First-principles data

[HSE06] α-Al2O3 in R-3c, aluminum-site vanadium, charge +1, spin 1/2, about C1 symmetry, nucleus: Al with 6 O at 1.85 to 1.96 Å, 3.28 Å from the atom with the most spin (remark: the isotropic part lacks core polarization): principal ²⁷Al hyperfine coupling of smallest magnitude = 8.62 MHz, ²⁷Al principal hyperfine constant Aii (middle in magnitude) = 8.87 MHz, largest-magnitude principal value of the ²⁷Al hyperfine tensor = 12.2 MHz
[HSE06] 2H-AlN, complex formed by nitrogen-site carbon and nitrogen-site carbon, charge +1, spin 1/2, about Cs symmetry, nucleus: Al with 4 N at 1.88 to 1.90 Å, 4.92 Å from the atom with the most spin, mean of 2 alike (remark: this charge is never the stable one; the isotropic part lacks core polarization): principal ²⁷Al hyperfine coupling of smallest magnitude = 3.91 MHz, ²⁷Al principal hyperfine constant Aii (middle in magnitude) = 3.91 MHz, largest-magnitude principal value of the ²⁷Al hyperfine tensor = 5.94 MHz